{"compound": "orthorhombic K2LiBi", "space_group": "Cmcm, No. 63", "method": "WC", "direction-averaged hole mass mh (harmonic mean) [m_0]": 1.396}
{"compound": "monoclinic InGa3Al2N6", "space_group": "Cm, No. 8", "method": "PBEsol+D3", "direction-averaged hole mass mh (harmonic mean) [m_0]": 0.483}